## AuAlTi₂O₆ (space group P4/mmm), at 9 GPa
r2SCAN results
length of lattice vector a: 3.752 Å
lattice parameter c: 7.482 Å
theoretical density: 6.555 g/cc
mean NN distance: 1.999 Å
minimum distance from Al to its nearest neighbors: 2.360 Å
maximum distance from Al to its first-shell neighbors: 2.653 Å

## MgCd₃SSe₃ (space group P3m1), -1.5% biaxial strain in the (0001) plane
r2SCANh results
computed energy band gap: 2.0 eV

## SrHSeBr (space group P6₃mc)
r2SCAN results
computed energy band gap: 3.6 eV

## Cu7Pb (space group Fm-3m)
r2SCAN results
formation energy per atom: 0.2 eV per atom